- ClLi [Immm], neutral vacancy on the Cl sublattice, 54-atom simulation cell, +1.5% equibiaxial strain parallel to (110): DFT-PBEsol calculated max. energy gap near E_F 3.908 eV, calculated highest occupied to lowest unoccupied eigenvalue gap 0.833 eV; vs experiment: undoped ClLi (phase not stated): band gap 9.4 eV (minimum gap)
- MoGeSi [I4mm], (100) surface, 6.5 Å film: DFT-PBEsol mean nearest-neighbour distance 2.561 angstrom, separation of the film's two opposite outermost atomic planes 5.009 angstrom, minimum nearest-neighbour distance 2.516 angstrom
- K4Na2Al2As3P [Cm]: PET-OMat-S (machine-learned potential) transverse wave speed c_T in a polycrystalline solid 2.395 km/s, Debye temperature (elastic) 261.4 K
- Ga2InP2Sb [I-4m2], (100) face, d_slab = 6.2 Å: DFT-PBEsol surface energy 0.69 J m⁻²
- CHfN2Zr2 [P3m1], vanadium-on-Zr substitution (next to 6 N), on 1 of 8 sublattice sites: DFT-PBEsol (remark: doubtful: the run may have ended in a false, metastable or unconverged electronic or spin state) mean density of states in a window of roughly ±0.4 eV centred on E_F 0.333 states/eV per atom, total spin moment per cell 0.000 Bohr magnetons, max. atomic spin moment m_s 0.000 Bohr magnetons
- Cu2Al3 [P-3m1], (10-10) surface, 10.8 Å film: DFT-PBE mean density of states in a window of roughly ±0.2 eV centred on E_F 0.374 states/eV per atom
- Al3N4Y [C2/m], (100) face, d_slab = 19.8 Å: HSE06@PBE ionisation energy 4.41 eV
- ordered Sn0.5Ge0.5Sb2Se4 [Cm]: PET-OMat-S+D3(BJ) (machine-learned potential) shear modulus (VRH average) 17.13 GPa, Hill-averaged Young's modulus 45.05 GPa
- Mg2Zn [C2/c], (001) face, d_slab = 10.0 Å: DFT (LDA) mean density of states in a window of roughly ±0.2 eV centred on E_F 0.328 states/eV per atom
- RbKSn8P6O24 [R3]: DFT-PBE mean atomic volume 18.9 A^3/atom
- ZrTi2N3 [P-3m1], neutral N vacancy (next to 6 Ti), 24-atom cell: DFT-PBE mean density of states in a window of roughly ±0.4 eV centred on E_F 0.438 states/eV per atom
- ordered Mo0.5W0.5Se2 [P-6m2], neutral vacancy on the Se sublattice (next to 3 W), 24-atom supercell, elemental reference states: PET-OMat-S+D3(BJ) (machine-learned potential) formation energy E_f 3.43 eV
- LaSr [P-6m2], (11-20) face, d_slab = 5.8 Å: DFT-PBEsol mean nearest-neighbour distance 3.654 angstrom, separation of the film's two opposite outermost atomic planes 4.563 angstrom, minimum nearest-neighbour distance 3.337 angstrom
- MnFe6 [C2/m]: DFT-PBE (remark: doubtful) ΔE_f 0.10 eV atom⁻¹
- As2Mo [C2/m], (100) face, d_slab = 3.9 Å: DFT-PBEsol surface energy 1.36 J m⁻²
- zinc-blende CdTe [F-43m], Cl-on-Te substitution, on 1 of 16 sublattice sites: DFT-PBE lattice parameter a 6.610 angstrom, ⟨d⟩ from the doped site to its 4 NNs 2.913 angstrom, ΔV/V (per-atom volumes) 0.664 %